Computed values

In$_4$AlGaN$_6$ in Pm, #6, -1% uniaxial strain along [100] by HSE06 -> wavenumber of the lowest-lying optical phonon at the Brillouin zone centre (negative if imaginary) 83.22 1/cm
SrSi2 in R-3m by PET-OMat-S (machine-learned potential) -> VRH shear modulus G 41.41 GPa, Hill-averaged Young's modulus 98.44 GPa, total energy with respect to the I41/amd structure 18.61 meV atom⁻¹, Poisson's ratio (Hill) 0.189, polycrystalline longitudinal elastic wave velocity v$_l$ 5.744 km s⁻¹, shear sound speed (polycrystalline) 3.559 km s⁻¹